| Compound | Symmetry | System | Method | Softest optical mode frequency at q = 0 (negative if unstable) [cm-1] |
|---|---|---|---|---|
| Cd2Rh3Sb | P-3m1 | keeping the Rh3Zn2Sb lattice | r²SCAN | 114.8 |
| MgCuAl | Imma | - | r²SCAN | 104.1 |
| Al4SbP3 | P21 | - | GFN1-xTB (tight binding) | 56.25 |
| trigonal Se | P3121 | -0.75% uniaxial deformation along [1-100] | MACE-MPA-0+D3(BJ) (machine-learned potential) | 84.44 |